DFT results

LaF3(0001), reaction La* + 3 F* + 3 SiH4(g) → La vacancy + LaH3(g) + 3 SiH3F(g) at a top La atom (originally bonded to 9 F), 1.33 nm² cell
functional: ωB97M-V//r2SCAN+rVV10
remark: r2SCAN+rVV10 missed its lab check on which materials etch
overall reaction energy per atom removed: 10.55 eV

molybdenum incorporated at one Si lattice site 4.6 Å beneath the NiSi$_2$(111) surface (Si-terminated), structural relaxation displaces molybdenum from the site
functional: rev-vdW-DF2
remark: this method missed its lab check on pure metals
ΔE$_{sub}$ (Mo from Mo(s), Si to Si(s)): 0.83 eV